| crystal | space group | functional | result |
|---|---|---|---|
| AuGeSb | P3m1 | GGA-PBEsol | mean atomic volume 21.4 Å^3/atom |
| Mo₃S₃Se₂Te | Cm | rVV10 | mean atomic volume 20.8 Å^3/atom |
| RuGa3 | P42/mnm | HLE17 | calculated E_gap 0.33 eV |
| Ru₂PtPd | P4/mmm | HSE06 hybrid DFT | θ_D from the mean sound velocity 414.8 K |